First-principles data

With r2SCAN+U, we obtain for MnAs$_2$O$_6$ (P$\bar{3}$1m) (at 600 kelvin) a phonon thermal conductivity (κ$_{ph}$) of 6.8 W/(m K), a κ$_{lat}$ without phonon-isotope scattering of 6.8 W/(m K), a lattice thermal conductivity at a crystallite size of 100 nm of 5.6 W/(m K), a lattice thermal diffusivity of 1.9 mm²/s, a C$_V$ of 3.55 MJ/(m³ K) and a heat-capacity-weighted relative anharmonic linewidth (% of phonon frequency) of 2.3.

With r²SCAN, we obtain for Zr$_3$Al$_4$C$_6$ (R$\bar{3}$m) a square root of the c-axis mean-square displacement (MSD) of Zr at 298 K of 0.052 Å, an rms vibrational amplitude of zirconium in a direction perpendicular to c at 298 K of 0.051 Å, a square root of the c-axis mean-square displacement (MSD) of Al at 298 K of 0.061 Å, an rms vibrational amplitude of aluminum in a direction perpendicular to c at 298 K of 0.062 Å, a square root of the c-axis mean-square displacement (MSD) of C at 298 K of 0.061 Å and an rms vibrational amplitude of carbon in a direction perpendicular to c at 298 K of 0.061 Å.

Calculations on CsCl-type CaHg with r²SCAN yield an intraband plasma frequency Ω$_p$ of 6.7 eV, a square root of the mean-square Fermi velocity of 0.92 ×10⁶ m/s, a logarithmic moment ω$_{ln}$ of the Eliashberg function of 7.5 meV, a ħω̄_2 of 11 meV, an EPC constant λ × second moment of the phonon energy ⟨ω²⟩ of 45 meV² and a phonon energy at which the cumulative electron-phonon coupling λ(ω) reaches half its total of 6.1 meV.

With r2SCAN+SOC, we obtain for RuPS (P2$_1$/c) (remark: The undoped crystal's own electrons and holes change the coefficient by 10 μV/K or more up to 10¹⁸ per cm³ at 600 K and up to 10¹⁹ at 900 K, and the second set's often at heavier doping and lower temperature too. Those values hang on the gap, and on giving electrons and holes the same relaxation time. r2SCAN usually makes a gap too narrow. HSE06 gives these bands a gap of 1.23 eV) a thermoelectric power of the undoped crystal at 600 K with density-of-states scattering of 338 μV/K and a thermoelectric power of the undoped crystal at 900 K with density-of-states scattering of 187 μV/K.